Simulation summary

Within HSE06-D3(BJ)//r²SCAN+rVV10, MoO2Cl2 adsorbed on a full inhibitor layer of acetylacetone (enol) (bound by Hacac + NH2* → C5H7O2* + NH3; 3.4 per nm²) on a-Si3N4 slab terminated by NH2 (4.3 nm⁻²) and NH (4.3 nm⁻²) (1.16 nm² supercell) (remark: not checked against measurements; one patch of a glass that a learned potential made; the slab has a lower form) is found to have an adsorption energy of the intact molecule, negative when bound of -1.00 eV.

Within rev-vdW-DF2//r²SCAN+rVV10, AlCl3 adsorbed on a full inhibitor layer of aniline (bound by aniline → C6H6N* + ½ H2; 1.9 per nm²) on bare Ru(0001) (1.57 nm² cell) (remark: not checked against measurements) is found to have an adsorption energy of the intact molecule, negative when bound of -2.47 eV.

MoO2Cl2 adsorbed on a full inhibitor layer of 1,3-diisopropylimidazol-2-ylidene (bound by IiPr + H* → C9H17N2*; 0.7 per nm²) on OH-terminated amorphous SiO2 (4.1 OH nm⁻²) (1.45 nm² supercell) was studied in ωB97M-V//r²SCAN+rVV10 (remark: not checked against measurements; one patch of a glass that a learned potential made; the slab has a lower form), where its adsorption energy of the intact molecule, negative when bound equals -1.73 eV.

HfI4 adsorbed on a full inhibitor layer of ethanol (bound by EtOH + OH* → C2H5O* + H2O; 5.9 per nm²) on OH-terminated amorphous HfO2 (6.7 OH nm⁻²) (1.19 nm² supercell) was studied in r²SCAN+rVV10 (remark: not checked against measurements; one patch of a glass that a learned potential made), where its adsorption energy of the intact molecule, negative when bound equals -0.69 eV.

Within HSE06-D3(BJ)//r²SCAN+rVV10, H2 adsorbed on a full inhibitor layer of 1,2,4-triazole (bound by triazole + OH* → C2H2N3* + H2O; 2.7 per nm²) on amorphous Al2O3 with 7.2 OH per nm² (1.11 nm² cell) (remark: r2SCAN+rVV10 missed its lab check on layers' densities and losses; one patch of a glass that a learned potential made; the slab has a lower form) is found to have an adsorption energy of the intact molecule, negative when bound of -0.07 eV.

MoO2Cl2 adsorbed on a full inhibitor layer of (dimethylamino)trimethylsilane (bound by SiMe3(NMe2) + H* → SiC3H9* + C2H7N; 3.0 per nm²) on hydroxylated monoclinic ZrO2 (-111) surface with a bridging OH density of 4.5 nm⁻² (1.33 nm² supercell) was studied in r²SCAN+rVV10 (remark: not checked against measurements), where its adsorption energy of the intact molecule, negative when bound equals -0.29 eV.

HfCl4 adsorbed on a full inhibitor layer of butylphosphonic acid (bound by BuPO3H2 + H* → PC4H10O3* + H2; 5.1 per nm²), less one molecule per cell, on Si(100)-2×1:H, with a single H on every dimer atom (1.18 nm² supercell) was studied in ωB97M-V//r²SCAN+rVV10 (remark: not checked against measurements), where its adsorption energy of the intact molecule, negative when bound equals -1.42 eV.

MoOCl4 adsorbed on a full inhibitor layer of butanal (bound by butanal → C4H7O* + ½ H2; 5.6 per nm²), less one molecule per cell, on bare TiN(100) (1.78 nm² cell) was studied in r²SCAN+rVV10 (remark: not checked against measurements; its electronic state is in doubt; the adsorbed precursor is ionized, so this holds only at about one per cell), where its adsorption energy of the intact molecule, negative when bound equals -1.81 eV.

Trichloro(cyclopentadienyl)hafnium adsorbed on AlN(0001) with 0.75 ML NH2 + 0.25 ML NH3 on the surface Al atoms (1.00 nm² supercell) was studied in ωB97M-V//r²SCAN+rVV10 (remark: not checked against measurements; the polar slab has an unscreened field), where its adsorption energy of the intact molecule, negative when bound equals -0.75 eV.

Dichlorobis(cyclopentadienyl)hafnium adsorbed on a full inhibitor layer of butanethiol (bound by BuSH → C4H9* + S* + ½ H2; 2.7 per nm²), less one molecule per cell, on clean tungsten (110) surface (1.48 nm² supercell) was studied in rev-vdW-DF2//r²SCAN+rVV10 (remark: not checked against measurements; the inhibitors move aside, over an unknown barrier), where its adsorption energy of the intact molecule, negative when bound equals -0.85 eV.

Within rev-vdW-DF2//r²SCAN+rVV10, MoO2Br2 adsorbed on a full inhibitor layer of (dimethylamino)trimethylsilane (bound by SiMe3(NMe2) → SiC5H14N* + ½ H2; 2.0 per nm²) on clean molybdenum (110) surface (1.54 nm² supercell) (remark: not checked against measurements; the inhibitors move aside, over an unknown barrier) is found to have an adsorption energy of the intact molecule, negative when bound of -4.40 eV.

MoCl5 adsorbed on a full inhibitor layer of trimethoxy(propyl)silane (bound by Si(nPr)(OMe)3 → SiC6H15O3* + ½ H2; 1.8 per nm²) on clean platinum (111) surface (1.67 nm² supercell) was studied in r²SCAN+rVV10 (remark: not checked against measurements; it binds more strongly between the inhibitors; the adsorbed precursor is ionized, so this holds only at about one per cell), where its adsorption energy of the intact molecule, negative when bound equals -1.53 eV.

Within optB88-vdW//r²SCAN+rVV10, tricarbonyl(1,3-cyclohexadiene)ruthenium adsorbed on Cu2O(100) with bridging OH at an areal density of 5.6/nm², standing in for copper's native oxide (1.43 nm² supercell) (remark: not checked against measurements) is found to have an adsorption energy of the intact molecule, negative when bound of -0.80 eV.

Within rev-vdW-DF2//r²SCAN+rVV10, MoO2Cl2 adsorbed on a full inhibitor layer of acetic acid (bound by AcOH + OH* → C2H3O2* + H2O; 5.7 per nm²), less one molecule per cell, on wurtzite CoO(0001) with 5.7 bridging OH per nm² (a model of native cobalt oxide) (1.40 nm² supercell) (remark: not checked against measurements; includes a rearrangement of the surface; this method nearly closes the oxide's gap) is found to have an adsorption energy of the intact molecule, negative when bound of -1.61 eV.

RuO4 adsorbed on a full inhibitor layer of 1,3-dimethylimidazol-2-ylidene (bound by IMe → C5H7N2* + ½ H2; 3.4 per nm²), less one molecule per cell, on clean copper (111) surface (1.48 nm² supercell) was studied in rev-vdW-DF2//r²SCAN+rVV10 (remark: not checked against measurements; the inhibitors move aside, over an unknown barrier), where its adsorption energy of the intact molecule, negative when bound equals -2.98 eV.

Within rev-vdW-DF2//r²SCAN+rVV10, H2 adsorbed on a full inhibitor layer of acetic acid (bound by AcOH + OH* → C2H3O2* + H2O; 4.1 per nm²) on amorphous TiO2 with 4.1 OH per nm² (1.46 nm² cell) (remark: r2SCAN+rVV10 missed its lab check on layers' densities and losses; one patch of a glass that a learned potential made) is found to have an adsorption energy of the intact molecule, negative when bound of -0.08 eV.

HfCl4 adsorbed on 4H-SiC(0001) slab with every top-layer silicon atom terminated by one OH group (0.98 nm² supercell) was studied in r²SCAN+rVV10 (remark: not checked against measurements; on the hexagonally stacked one of this polytype's two terraces), where its adsorption energy of the intact molecule, negative when bound equals -1.12 eV.

Within rev-vdW-DF2//r²SCAN+rVV10, tricarbonyl(trimethylenemethane)ruthenium adsorbed on a full inhibitor layer of bis(dimethylamino)dimethylsilane (bound by SiMe2(NMe2)2 + H* → SiC4H12N* + C2H7N; 3.1 per nm²), less one molecule per cell, on OH-terminated amorphous Ta2O5 (4.7 OH nm⁻²) (1.27 nm² supercell) (remark: not checked against measurements; one patch of a glass that a learned potential made; the slab has a lower form) is found to have an adsorption energy of the intact molecule, negative when bound of -0.41 eV.

Within HSE06-D3(BJ)//r²SCAN+rVV10, (benzene)(1,3-cyclohexadiene)ruthenium adsorbed on amorphous WO3 with 4.1 OH per nm² (a model of tungsten's native oxide) (1.46 nm² cell) (remark: not checked against measurements; one patch of a glass that a learned potential made) is found to have an adsorption energy of the intact molecule, negative when bound of -0.92 eV.